Calculated properties

Calculations on scandium magnesium platinum phosphide (Sc₃MgPtP₅) (No. 8) with r²SCAN+rVV10 yield a theoretical density of 4.71 g/cc, an E_compound − E_competing phases of 227 meV per atom, an E_coh of 4.95 eV/atom and a D(E_F) of 0.04 per eV per atom.
Calculations on NaSc(CO₃)₂ (No. 148) with r2SCAN yield a theoretical density of 2.83 g/cc and an E_coh of 5.98 eV/atom.
Calculations on CaGa₂GeN₄ (No. 7) (ISPIN = 1) with r2SCAN yield a theoretical density of 5.08 g/cc and an E_coh of 4.50 eV/atom.
With r2SCAN, we obtain for CoPSe (No. 198) a theoretical density of 6.44 g/cc and an E_coh of 3.99 eV/atom. Measurements on CoPSe (pyrite type, high-pressure modification, Pa-3) find a density of 6.29 g/cm³ (298 K, X-ray density).
With r2SCAN, we obtain for alpha-B₂O₃ a theoretical density of 2.52 g/cc, an E_compound − E_competing phases of -1284 meV per atom and an E_coh of 6.72 eV/atom. Measurements on it find a density of 2.56 g/cm³ (B2O3-I (hexagonal)) and a cohesive energy of 6.4718 eV per atom (hexagonal, 0 K).
Calculations on zinc nickel oxide (ZnNiO₂) (No. 166) with r²SCAN+U yield a theoretical density of 6.86 g/cc.
Calculations on tungsten boride (WB₂) (No. 63) with PBEsol yield a theoretical density of 12.28 g/cc, an E_compound − E_competing phases of 323 meV per atom and a D(E_F) of 0.18 per eV per atom. In the lab, WB2 (hexagonal) shows a density of 12.75 g/cm³.
Calculations on copper indium aluminum telluride (Cu₄In₃Al₃Te₁₁) (No. 20) (ISPIN = 1) with r²SCAN+rVV10 yield a theoretical density of 5.58 g/cc and an E_coh of 3.40 eV/atom.
With r2SCAN, we obtain for La3Ag3Al2 (Cmcm) a theoretical density of 6.48 g/cc, an E_compound − E_competing phases of 45 meV per atom, an E_coh of 3.80 eV/atom and a D(E_F) of 0.87 per eV per atom.
Calculations on CaGe₂Bi₂ (No. 11) with r2SCAN yield a theoretical density of 6.66 g/cc, an E_compound − E_competing phases of 82 meV per atom, an E_coh of 3.18 eV/atom and a D(E_F) of 0.16 per eV per atom.
Calculations on intermetallic Mo₂PdCu (No. 4) (ISPIN = 1) with r2SCAN yield a theoretical density of 10.39 g/cc, an E_coh of 4.86 eV/atom and a D(E_F) of 0.522 per eV per atom.
With r2SCAN, we obtain for calcium zinc sulfide (CaZn₃S₄) (No. 31) a theoretical density of 3.63 g/cc, an E_compound − E_competing phases of 67 meV per atom and an E_coh of 3.57 eV/atom.
Calculations on scandium zirconium sulfide (ScZrS₂) (No. 194) with r²SCAN+rVV10 yield a theoretical density of 4.69 g/cc, an E_compound − E_competing phases of 73 meV per atom, an E_coh of 6.05 eV/atom and a D(E_F) of 0.52 per eV per atom.
With r2SCAN, we obtain for FeB-type TiSi a theoretical density of 4.28 g/cc, an E_compound − E_competing phases of -45 meV per atom, an E_coh of 5.47 eV/atom and a D(E_F) of 0.24 per eV per atom. In experiments on it, the density is 4.21 g/cm³ (X-ray).
Calculations on yttrium titanium sulfide (Y₂TiS₅) (No. 1) (ISPIN = 1) with r²SCAN+rVV10 yield a theoretical density of 4.06 g/cc, an E_coh of 5.61 eV/atom and a D(E_F) of 0.306 per eV per atom.
Calculations on KAlSiSe₄ (No. 23) with r²SCAN+rVV10 yield a theoretical density of 3.41 g/cc, an E_compound − E_competing phases of -37 meV per atom and an E_coh of 3.92 eV/atom.
Calculations on copper mercury oxide (CuHgO₂) (No. 14) with r²SCAN+U yield a theoretical density of 9.47 g/cc and an E_compound − E_competing phases of 42 meV per atom.
With r²SCAN+U, we obtain for magnesium manganese scandium oxide (MgMnScO₄) (No. 8) a theoretical density of 3.95 g/cc and an E_compound − E_competing phases of 41 meV per atom.
With r2SCAN, we obtain for yttrium beryllium silicide (Y₂BeSi₂) (No. 38) a theoretical density of 4.19 g/cc, an E_coh of 5.04 eV/atom and a D(E_F) of 0.308 per eV per atom.
Calculations on GeMoSe₅ (No. 2) with r²SCAN+rVV10 yield a theoretical density of 5.04 g/cc, an E_compound − E_competing phases of 21 meV per atom and an E_coh of 3.80 eV/atom.
With r²SCAN+rVV10, we obtain for CuGeP (No. 9) a theoretical density of 5.36 g/cc, an E_compound − E_competing phases of 111 meV per atom, an E_coh of 3.90 eV/atom and a D(E_F) of 0.07 per eV per atom.
Calculations on AcInTeSe (No. 119) with rev-vdW-DF2 yield a theoretical density of 6.40 g/cc and an E_compound − E_competing phases of 143 meV per atom.
Calculations on lanthanum magnesium gallium oxide (LaMg₂GaO₅) (No. 2) with r2SCAN yield a theoretical density of 5.29 g/cc, an E_compound − E_competing phases of 48 meV per atom and an E_coh of 5.63 eV/atom.
With r2SCAN, we obtain for Cu2Pd3Se4 (P21/c) a theoretical density of 7.91 g/cc, an E_coh of 3.64 eV/atom and a D(E_F) of 0.149 per eV per atom. In experiments on it, the density is 8.02 g/cm³ (jagueite, natural, slightly Ag-bearing, X-ray density).
Calculations on rock-salt MgSe (Fm-3m) with r2SCAN yield a theoretical density of 4.18 g/cc, an E_compound − E_competing phases of 11 meV per atom and an E_coh of 3.58 eV/atom. Experimentally, it has a density of 4.2 g/cm³ (rock salt). Experimentally, MgSe (phase not stated) has a cohesive energy of 662 kJ/mol, or 3.43 eV per atom (heats of formation).
With rev-vdW-DF2, we obtain for Bi₄PoTe₄Se (No. 160) a theoretical density of 7.94 g/cc and an E_compound − E_competing phases of -1 meV per atom.
Calculations on ordered Na₀.₅Li₁.₅SrS₂ (No. 156) with r²SCAN+rVV10 yield a theoretical density of 2.70 g/cc, an E_compound − E_competing phases of 45 meV per atom and an E_coh of 4.05 eV/atom.
Calculations on titanium chromium gallium oxide (Ti₃Cr₂Ga₃O) (No. 193) with r2SCAN yield a theoretical density of 6.41 g/cc, an E_compound − E_competing phases of -37 meV per atom, an E_coh of 4.55 eV/atom and a D(E_F) of 0.46 per eV per atom.
Calculations on Pb2TiO4 (P4/nmm) with r²SCAN+rVV10 yield a theoretical density of 7.40 g/cc, an E_compound − E_competing phases of 243 meV per atom, an E_coh of 5.20 eV/atom and a D(E_F) of 0.30 per eV per atom.
Calculations on intermetallic Mn₂CuAl₃ (No. 12) with r2SCAN yield a theoretical density of 5.18 g/cc, an E_compound − E_competing phases of 23 meV per atom, an E_coh of 3.80 eV/atom and a D(E_F) of 0.43 per eV per atom.
Calculations on Zn₅CN₂ (No. 115) with r²SCAN+rVV10 yield a theoretical density of 5.59 g/cc, an E_compound − E_competing phases of 42 meV per atom, an E_coh of 3.26 eV/atom and a D(E_F) of 0.12 per eV per atom.
With r2SCAN, we obtain for Sr₂TiGeO₆ (No. 141) a theoretical density of 5.67 g/cc, an E_compound − E_competing phases of 20 meV per atom and an E_coh of 5.86 eV/atom.